First-principles data

Within DFT (r2SCAN), ZnGa2ZrN4 [I-42m, #121] is found to have a magnetic moment per atom of 0.00 μB per atom.
FeSc3O6 [Ia-3, #206] was studied in r2SCAN+U, where its magnetic moment per atom equals 0.00 μB per atom.
Within HSEsol, Ba3GaN3 [P2_1/c, #14] is found to have a magnetic moment per atom of 0.00 μB per atom.
Within vdW-DF-cx, Ga4Se3 [Pnnm, #58] is found to have a magnetic moment per atom of 0.00 μB per atom.